Computed values

r²SCAN+rVV10//rev-vdW-DF2 predicts that CH2OH/Mo(110) with 2.3 acac nm⁻² preadsorbed (1.75 nm² cell, acac: acetylacetonate) (remark: the same calculation in rev-vdW-DF2 missed its lab check on clean surfaces; the layer has a lower arrangement that the search missed; the clean surface's cell may differ in width) has an adsorption energy difference from the bare surface (positive if weaker) of 0.25 eV.

r²SCAN+rVV10//rev-vdW-DF2 gives Rh(CH2CHCH2)3 adsorbed on Rh(111) precovered with 5.7 NH per nm² (1.57 nm² cell) (remark: the same calculation in rev-vdW-DF2 missed its lab check on clean surfaces; an adsorbed state may be short-lived; it may split as it lands; the slab's lower magnetic state isn't used; it binds differently on the clean surface) an adsorption energy difference from the bare surface (positive if weaker) of 1.35 eV.

rev-vdW-DF2 gives SiH(CH3)3 adsorbate on Ru(0001) with a preadsorbed Me-amd density of 3.1 nm⁻² (1.59 nm² cell, Me-amd: N,N'-dimethylacetamidinate) (remark: this method missed its lab check on clean surfaces; it may split as it lands; the clean surface's cell may differ in width) an adsorption energy difference from the bare surface (positive if weaker) of 0.03 eV.

RPBE//rev-vdW-DF2 predicts that NO adsorbate on Ir(111) with a preadsorbed Me-amd density of 2.5 nm⁻² (1.61 nm² cell, Me-amd: N,N'-dimethylacetamidinate) (remark: the same calculation in rev-vdW-DF2 missed its lab check on clean surfaces; the clean surface's cell may differ in width) has an adsorption energy difference from the bare surface (positive if weaker) of -0.25 eV.